| compound | case | theory | remark | QCC C_Q for Zn-67 [MHz] | electric field gradient asymmetry parameter |
|---|---|---|---|---|---|
| amorphous InGaZnO4 of low density (5.53 g/cm³) | Zn atom (bonded to 4 O; 3.46 Å from the defect) at an O vacancy holding one H (charge +1; as H on metal; the missing O was bonded to 2 In and 1 Zn; nearest metals In at 1.9 Å, In at 2.0 Å, In at 3.2 Å, Zn at 3.4 Å and In at 3.4 Å) | DFT-r2SCAN | such values missed their lab check; a learned potential made the glass; includes a lasting rearrangement of the glass | -32.1 | 0.87 |